Formula  Case  Theory  Remark  Energy change on moving the solute from a substitutional site in bulk Ir to the most stable segregation site [eV]
fcc Ir symmetric tilt Σ5 (310)/[001] GB with Mo solute  1 solute atom per 0.94 nm²  DFT (PBEsol)  the same calculation in r2SCAN missed its lab check  -0.27